Simulation summary

formula, symmetry, case, functional, remark, result
Cr4FeNaS8, F-43m, start: HSE06, spin-polarised G0W0 from HSE06, -, energy of the lowest unoccupied d state relative to the CBM (G0W0 on HSE06) 0.00 eV
Cu2O3Ru, Pnna, -, r²SCAN, -, volume 11 A^3/atom
N4SiSr2Zn2, Pnma, -, r²SCAN, -, volume 14 A^3/atom
CuHfF2, P2, -, r²SCAN, the magnetic order is undecided, magnetic moment 0.0 Bohr magnetons per atom